Computed values

r2SCAN+rVV10 gives a Cl atom (bonded to 3 Ru of the surface) of reacted SiMe3Cl (split into C3H9Si (on Ru) and Cl (on Ru)) on clean Ru(0001) surface (adsorption density 0.99 nm⁻²) (remark: other products may be lower) a min. Cl-Ru bond length (to surface) of 2.45 Å, a largest Cl(adsorbate)–Ru(surface) bond distance of 2.52 Å and a height above the topmost non-hydrogen atom of the adsorbate-free surface of 1.9 Å.